Simulation summary

Zr6InSn in P-6m2, (10-11) surface, ending in 2 Zr over 2 Zr and ZrSn and, on the other side, ending in ZrIn over ZrSn by r2SCAN meta-GGA → mean surface energy γ 1.80 J/m^2, half the trace of the mean surface stress tensor (tensile positive) 1.9 N/m
WSeS in P-3m1, F on Se's site, in the growth that favours it most by r2SCAN+rVV10 with HSE06 band edges → defect formation energy with E$_F$ halfway between the VBM and CBM 1.78 eV
ordered zincblende Si$_{0.5}$Ge$_{0.5}$, Sb$_{\mathrm{i}}$ migration, singly negative by RPA+ on HSE06's orbitals (remark: HSE06's own value at that k-point differs by 0.69 eV from that with the cell's usual sampling, so the defect's levels disperse or its state differs; The program warned of gap_may_close) → E$_m$ in the (1 $\bar{1}$ $\bar{1}$) plane 0.92 eV
Hg2SnSiP4 in I-4, (001) surface, ending in half a plane of P over HgSi, from the bulk band edges by r2SCAN meta-GGA → electron affinity χ 4.70 eV
strontium ferromolybdate(001) slab in #87, terminated by half a layer of Sr2O2 over FeMoO4 by r2SCAN meta-GGA → E$_{vac}$ − E$_F$ 2.10 eV
m-HfO$_2$, complex of carbon substituting for oxygen and nitrogen substituting for oxygen (CO–NO) by HSE06 hybrid DFT (remark: a level of C_O–N_O may be missing; shallow levels aren't counted) → lowest stable net charge -3 e
hexagonal WAl$_5$ (10$\bar{1}$0) in P6$_3$22, top layer half a plane of Al, then WAl$_3$ by r2SCAN meta-GGA → surface formation energy 1.71 J/m^2
rocksalt KH, potassium vacancy migration, singly negative by r2SCAN meta-GGA → migration energy for a nearest-neighbour jump of 4.00 Å 0.46 eV
tetragonal CdAs$_2$ in I4$_1$22, arsenic vacancy (VAs), under the most favorable growth conditions for the defect by r2SCAN+rVV10 with HSE06 band edges → defect formation energy with E$_F$ halfway between the VBM and CBM 1.32 eV
La5V3O7S6 in Pmmn, (011) surface, ending in S over O (out of OS), V (out of VO), half a plane of La, O (out of VO), LaOS, S (out of OS) and O by r2SCAN meta-GGA → mean of the two principal surface stresses (tension positive) -0.3 N/m
tetragonal Mg$_2$CdZnS$_4$ in I$\bar{4}$2m, cadmium antisite on the zinc site (CdZn), under the most favorable growth conditions for the defect by r2SCAN with HSE06 band edges → defect formation energy of the +2 charge state for E$_F$ at the valence band edge 0.32 eV, defect formation energy of the 0 charge state for E$_F$ at the valence band edge 0.06 eV
calcium titanate-type MgAl$_2$O$_4$, beryllium substituting for aluminum (BeAl) by r2SCAN with HSE06 band edges (remark: further charges may be stable) → number of unpaired spins in charge state 0 1, number of unpaired spins in charge state -1 0.00
monoclinic NaY(PO$_4$)F in C2/m, magnesium substituting for sodium (MgNa) by r2SCAN with HSE06 band edges → number of unpaired spins in charge state +1 0.00, number of unpaired spins in charge state 0 1, number of unpaired spins in charge state -1 0.00
Mo2SeS3 in P-6m2, (0001) surface, ending in S over Mo, S and Se, from the bulk band edges by r2SCAN+rVV10 → electron affinity χ 4.58 eV
MgO in Fm-3m, Ga on Mg's site next to Sc on Mg's site by HSE06 hybrid DFT → metastable transition level ε(+/2+) measured from the VBM 5.38 eV, metastable transition level ε(+/2+) measured down from the CBM 1.16 eV, metastable transition level ε(0/+) measured from the VBM 4.89 eV, metastable transition level ε(0/+) measured down from the CBM 1.65 eV
cubic CdO in Fm$\bar{3}$m, yttrium substituting for cadmium (YCd) by HSE06 hybrid DFT → transition level ε(0/+) measured from the VBM 0.90 eV, transition level ε(0/+) measured down from the CBM 0.00 eV
zincblende ZnTe in F$\bar{4}$3m, Cl$_{\mathrm{i}}$ migration, singly negative by HSE06 hybrid DFT → E$_m$ (3D) 1.03 eV
CuNbS3 in Pnma, S vacancy, site 4c at 0.42 0.25 0.67, in the growth that favours it most by r2SCAN with HSE06 band edges (remark: further charges may be stable) → defect formation energy of the +2 charge state for E$_F$ at the valence band edge 0.11 eV, defect formation energy of the +1 charge state for E$_F$ at the valence band edge 0.90 eV, defect formation energy of the 0 charge state for E$_F$ at the valence band edge 1.85 eV
triclinic C$_{28}$H$_{22}$CuN$_8$O$_6$ (0 1 0) in P$\bar{1}$, top layer half a plane of H, then H, from the bulk band edges by r2SCAN+rVV10 → E$_{vac}$ − E$_{VBM}$ 5.25 eV
monoclinic CaAl$_4$O$_7$ in C2/c, neutral aluminum vacancy (VAl), 8f position, fractional coordinates 0.12, 0.44, 0.74, aluminum-rich environment by r2SCAN meta-GGA → unrelaxed defect formation energy 14.11 eV, ΔM$_{tot}$ 1 μB
Zn8Se7S in F-43m, (100) surface, ending in half a plane of Zn over 4 Se, from the bulk band edges by r2SCAN meta-GGA → E$_{vac}$ − E$_{VBM}$ 5.61 eV
tetragonal ordered Ge$_{0.5}$Si$_{0.5}$S$_2$ in I$\bar{4}$ by r2SCAN meta-GGA → calculated band gap 2.79 eV
Ba(N3)Cl in P21/m, (001) surface, ending in N over 2 N, from the bulk band edges by HSE06 hybrid DFT → electron affinity χ 1.45 eV
VAu5 in Cmmm, (110) surface, ending in half a plane of Au over Au and Au by r2SCAN meta-GGA → local magnetic moment of the topmost V atoms 2.50 μB